Computed values

HSE06 gives Er incorporated on the In sublattice in ordered In0.125Al0.875N (Cm) (ordered phase of the alloy) a nearest-neighbor Er-N distance (charge state +1) of 2.12 Å, an Er dopant offset from the lattice site at q = +1 of 0.14 Å, a nearest-neighbor Er-N distance (charge state 0) of 2.13 Å and an Er dopant offset from the lattice site at q = 0 of 0.04 Å.

HSE06 predicts that Er_Al in wurtzite AlN (remark: this charge state isn't settled) has a nearest-neighbor Er-N distance (charge state 0) of 2.15 Å and an Er dopant offset from the lattice site at q = 0 of 0.06 Å.

DD-RSH-CAM predicts that Er on Ga's site in GaAl7N8 (Cm) (an ordered alloy) has a nearest-neighbor Er-N distance (charge state +1) of 2.13 Å, an Er dopant offset from the lattice site at q = +1 of 0.16 Å, a nearest-neighbor Er-N distance (charge state 0) of 2.14 Å and an Er dopant offset from the lattice site at q = 0 of 0.06 Å.

DD-RSH-CAM predicts that Er on Si's site in α-Si3N4 (P31c) (on the 6c site with 4 N neighbours at a mean 1.74 Å) has a nearest-neighbor Er-N distance (charge state +2) of 2.17 Å, an Er dopant offset from the lattice site at q = +2 of 1.94 Å, a nearest-neighbor Er-N distance (charge state +1) of 2.17 Å, an Er dopant offset from the lattice site at q = +1 of 1.92 Å, a nearest-neighbor Er-N distance (charge state -1) of 2.10 Å and an Er dopant offset from the lattice site at q = -1 of 0.17 Å.